- InGaZnO$_{4}$ in the amorphous phase, O atom (neighbours Ga at 1.88 Å (which has 5 O), Zn at 2.10 Å (5 O), In at 2.14 Å (5 O), In at 2.35 Å (5 O); 2.62 Å from the defect) at an O vacancy (charge 0; the missing O was bonded to 3 In and 1 Zn; nearest metals Zn at 1.6 Å, In at 2.0 Å, In at 2.3 Å, In at 2.5 Å and Zn at 3.0 Å): r²SCAN ΔSCF (remark: not checked against measurements; a learned potential made the glass) O 1s core-level shift (CLS) from the mean O binding energy in the pristine film -0.05 eV